Simulation summary

Task: estimate the PW6B95-D3(BJ)//ωB97X-D3(BJ) result for the pre-reaction complex of the gas-phase protolysis Rh(CH<sub>2</sub>CHCH<sub>2</sub>)(CO)<sub>2</sub> + PH<sub>3</sub> → Rh(PH<sub>2</sub>)(CO)<sub>2</sub> + CH<sub>3</sub>CHCH<sub>2</sub> (singlet) (remark: not checked against measurements).
Answer: enthalpy at 298 K with respect to the infinitely separated reactants -31.1 kJ mol⁻¹

Q: What does optB88-vdW on rev-vdW-DF2 geometries give for an ordered monolayer of the amine C10H6F17N (R-NH2 → RNH2*, R = 1H,1H,2H,2H-perfluorodecyl) on bare CoSi2(111), ending in a Si-Co-Si trilayer (2.73 molecules per nm², 1 per cell) (remark: not checked against measurements)?
A: The reaction energy per molecule relative to the uncoated surface and gas-phase molecules (negative = favorable) is -1.98 eV.